crystal; symmetry; method; density of states within about 0.2 eV of the Fermi level [states/eV per atom]; mean Fermi velocity [10⁵ m/s]
Ir3Pt; R-3m; r2SCAN+rVV10; 1.024; 5.496